Computed values

Br1 Ge3 I5 [P3m1]; rVV10; stiffness matrix element C13: 11.70 GPa; stiffness matrix element C33: 28.73 GPa; stiffness matrix element C44: 6.80 GPa; Voigt-Reuss-Hill Poisson ratio ν_VRH: 0.294